We ran GGA-PBEsol on a 3-atom Bi cluster on Si(100)-(2×1), with one H on each dimer atom (unreacted with the surface) (remark: the same calculation in r2SCAN+rVV10 missed its lab check; rests on an intact structure that is metastable against reacting with the surface) and found that its energy of the heaped or upright form less the flat-lying form is -0.07 eV.